Q: What does rigid-ion Morse (force field) give for a (100)-oriented Sr2ZrTiO6 surface [I4/m] (8.4 Å film)?
A: The surface energy σ is 1.72 J/m^2.

Q: What does DFT-PBEsol give for a (100)-oriented Nb2WMo2 surface [C2/m] (13.0 Å film)?
A: The surface energy σ is 2.97 J/m^2.

Q: What does PBE+D3 give for the (010) surface of GeSiO4 [Pc] (10.2 Å film) (remark: doubtful: it includes the strain energy of another functional's geometry)?
A: The surface energy σ is 1.42 J/m^2.

Task: estimate the DFT (LDA) result for the (010) surface of WMo [Cmmm] (9.0 Å film) (remark: doubtful: it includes the strain energy of another functional's geometry).
Answer: surface energy σ 3.46 J/m^2

Q: What does PET-OMat-S (machine-learned potential) give for a (001)-oriented Ni3In2Sb2 surface [C2/m] (9.9 Å film)?
A: The surface energy σ is 0.59 J/m^2.

Task: estimate the PET-OMat-S (machine-learned potential) result for a (100)-oriented Y2Sc2InN5 surface [C2/m] (14.4 Å film).
Answer: surface energy σ 2.43 J/m^2

Task: estimate the PET-OMat-S (machine-learned potential) result for a (110)-oriented ordered NiGe0.5Si0.5 surface [Pmm2] (6.8 Å film).
Answer: surface energy σ 0.79 J/m^2

Task: estimate the MACE-MPA-0 (machine-learned potential) result for a (010)-oriented tantala surface [Pmmn] (6.5 Å film).
Answer: surface energy σ 0.70 J/m^2

Task: estimate the DFT-PBE result for a (11-20)-oriented Mg2PCl surface [P3m1] (7.9 Å film).
Answer: surface energy σ 0.55 J/m^2

Q: What does BLYP give for the (110) surface of zircon-type LuVO4 [I41/amd] (7.5 Å film) (remark: doubtful: it includes the strain energy of another functional's geometry)?
A: The surface energy σ is 0.69 J/m^2.

Task: estimate the DFT-PBEsol result for a (100)-oriented ordered GaP0.5As0.5 surface [Pmn21] (5.9 Å film).
Answer: surface energy σ 0.82 J/m^2

Q: What does DFT-PBEsol give for a (010)-oriented AuAlS3 surface [Cc] (5.6 Å film)?
A: The surface energy σ is 0.28 J/m^2.

Q: What does DFT-PBEsol give for a (010)-oriented ordered Zr0.5Ti0.5Si2 surface [Amm2] (3.6 Å film)?
A: The surface energy σ is 2.24 J/m^2.

Task: estimate the MEAM (force field) result for a (001)-oriented NiAl2 surface [Immm] (16.0 Å film).
Answer: surface energy σ 1.12 J/m^2

Task: estimate the MEAM (force field) result for a (001)-oriented face-centered cubic palladium surface (21.3 Å film).
Answer: surface energy σ 1.73 J/m^2
When Pd (fcc, Fm-3m) is measured, the mean surface energy is 2.1 J/m².

Task: estimate the DFT (LDA) result for a (100)-oriented Li3Ga2AlO6 surface [C2/m] (12.9 Å film).
Answer: surface energy σ 1.92 J/m^2

Q: What does DFT (r2SCAN) give for the (110) surface of RuRh2CoAl4 [P4mm] (6.2 Å film) (remark: doubtful: it includes the strain energy of another functional's geometry)?
A: The surface energy σ is 2.29 J/m^2.

Q: What does DFT-PBEsol give for the (110) surface of ZnTe [F-43m] (6.6 Å film) (remark: doubtful: it includes the strain energy of another functional's geometry)?
A: The surface energy σ is 0.43 J/m^2.
When it is measured, the surface energy is 0.56 J/m² ((110) face, fracture energy, fracture experiments).

Q: What does rSCAN give for the (010) surface of Sn2GeSi [Cm] (5.5 Å film) (remark: doubtful: it includes the strain energy of another functional's geometry)?
A: The surface energy σ is 0.33 J/m^2.

Task: estimate the MACE-MPA-0 (machine-learned potential) result for a (001)-oriented MoCr2Si6 surface [C222] (19.3 Å film).
Answer: surface energy σ 1.69 J/m^2

Q: What does DFT-PBE give for the (11-20) surface of CaCd2P2 [P-3m1] (8.6 Å film)?
A: The surface energy σ is 0.71 J/m^2.

Task: estimate the DFT-PBEsol result for the (001) surface of tetragonal LaC2 [I4/mmm] (13.1 Å film).
Answer: surface energy σ 0.90 J/m^2

Q: What does SevenNet-l3i5 (machine-learned potential) give for the (100) surface of GaAlTeO6 [P-421m] (6.9 Å film)?
A: The surface energy σ is 1.10 J/m^2.

Q: What does DFT-PBE give for the (110) surface of ZrTaSi4 [F222] (6.4 Å film) (remark: doubtful: it includes the strain energy of another functional's geometry)?
A: The surface energy σ is 2.31 J/m^2.

Q: What does DFT-PBEsol give for a (001)-oriented ScZr2C3 surface [I4/mmm] (13.8 Å film) (remark: doubtful: it includes the strain energy of another functional's geometry)?
A: The surface energy σ is 1.87 J/m^2.

Q: What does DFT-PBEsol give for a (110)-oriented NaAgCl2 surface [P4/mmm] (11.0 Å film)?
A: The surface energy σ is 0.17 J/m^2.

Task: estimate the MACE-MPA-0 (machine-learned potential) result for the (100) surface of CaPd2Ge2 [I4/mmm] (8.7 Å film).
Answer: surface energy σ 0.88 J/m^2

Task: estimate the DFT (r2SCAN) result for the (10-10) surface of Tl2As2TiS6 [P-3] (11.4 Å film) (remark: doubtful: it includes the strain energy of another functional's geometry).
Answer: surface energy σ 0.37 J/m^2

Task: estimate the DFT-PBEsol result for a (11-20)-oriented InGaAlAs3 surface [P3m1] (4.1 Å film).
Answer: surface energy σ 0.54 J/m^2

Task: estimate the revPBE result for the (100) surface of CaPd2As2 [I4/mmm] (8.7 Å film) (remark: doubtful: it includes the strain energy of another functional's geometry).
Answer: surface energy σ 0.73 J/m^2

Q: What does DFT (r2SCAN) give for the (100) surface of Si5CGe4 [Imm2] (5.6 Å film) (remark: doubtful: it includes the strain energy of another functional's geometry)?
A: The surface energy σ is 1.16 J/m^2.

Q: What does DFT-PBE give for a (010)-oriented ordered TaAs0.5P0.5 surface [Imm2] (8.5 Å film) (remark: doubtful: it includes the strain energy of another functional's geometry)?
A: The surface energy σ is 2.55 J/m^2.